Simulation summary

When NaCu2HfCl8 [P-1] is calculated with r2SCAN+rVV10, the calculated minimum direct energy gap is 0.44 eV and the calculated E_gap with SO coupling is 0.44 eV.
When LiSbO2 [P21/c, No. 14] is calculated with r2SCAN+rVV10, the calculated minimum direct energy gap is 3.62 eV and the calculated E_gap with SO coupling is 3.46 eV.
When pyroxene-type BiGaO3 is calculated with r²SCAN, the calculated minimum direct energy gap is 2.47 eV and the calculated E_gap with SO coupling is 2.21 eV.
When Ba2LaIrO6 [P42/m, No. 84] is calculated with r²SCAN, the calculated minimum direct energy gap is 0.39 eV and the calculated E_gap with SO coupling is 0.34 eV.
We ran r2SCAN+U on CaFeSi2O6 hedenbergite and found that its calculated minimum direct energy gap is 3.15 eV.
When praseodymium oxyselenide (Pr2O2Se) [P-3m1, No. 164] is calculated with r²SCAN (remark: 4f levels left out), the calculated minimum direct energy gap is 3.15 eV.
We ran r²SCAN on Ba4Hf3O10 [I4/mmm, No. 139] and found that its calculated minimum direct energy gap is 4.27 eV and its calculated E_gap with SO coupling is 4.16 eV.
We ran r2SCAN+rVV10 on ScOCl [Pmmn] and found that its calculated minimum direct energy gap is 4.78 eV.
We ran r²SCAN on Sr3CaIrO6 [R-3c, No. 167] and found that its calculated minimum direct energy gap is 0.21 eV.
We ran r2SCAN+U on pyrochlore Mn2In2O7 and found that its calculated minimum direct energy gap is 2.15 eV.
When Na2SnBr6 [P-31m, No. 162] is calculated with r2SCAN+rVV10, the calculated minimum direct energy gap is 2.24 eV and the calculated E_gap with SO coupling is 2.15 eV.
We ran r2SCAN+U on AlVF6 [R-3] and found that its calculated minimum direct energy gap is 1.93 eV.
When wurtzite-derived Mg2PN3 is calculated with r²SCAN, the calculated minimum direct energy gap is 5.02 eV.